- BN (boron nitride) [F-43m], C(N)-C(N), defect charge +1, electron spin 1/2, point symmetry close to C_2v: PBEsol on HSE06 geometries integrated spin density summed over all B sites 0.14 electrons, integrated spin density summed over all C sites 0.20 electrons, integrated spin density summed over all N sites 0.66 electrons
- 4H-carborundum, B(C)-Be(Si), polytype: 4H, defect charge: -2, total spin: 1/2, Si site: hexagonal, C site: quasi-cubic, approx. defect point group: Cs: r²SCAN on HSE06 geometries integrated spin density summed over all B sites 0.49 electrons, integrated spin density summed over all Be sites 0.16 electrons, integrated spin density summed over all C sites 0.25 electrons, integrated spin density summed over all Si sites 0.10 electrons